DFT results

rhombohedral Cu6PtPdMg4 (R-3m), 2 + 2 superlattice
functional: EAM (force field)
remark: doubtful: it relaxed to a cell whose proportions differ from the given one's by over 8%
cell volume per atom: 16 Å³/atom

hexagonal Pt2B (P63/mmc)
functional: PET-OMat-S (machine-learned potential)
cell volume per atom: 13 Å³/atom

hexagonal InAu (P63/mmc)
functional: HSE
cell volume per atom: 23 Å³/atom

monoclinic ordered Ba0.5Sr0.5Pb2 (P2/m), 1 + 1 superlattice
functional: r²SCAN
cell volume per atom: 37 Å³/atom